Simulation summary

DFT (r2SCAN) gives AsGaO₃ (No. 160) a conduction-band effective mass of 0.37 m_e.